Simulation summary

| formula | symmetry | theory | result |
|---|---|---|---|
| Zr4Mn3Fe3Co2 | R-3m | r2SCAN meta-GGA | largest atomic moment 2.94 μB; magnetisation 0.93 T; size of the spin polarisation at Fermi level 0.00 %; lead of parallel spins over the best other order 24 meV per magnetic atom |
| Ga4Sb3Se4 | P312 | optB86b-vdW | volume 29.5 Å³ per atom |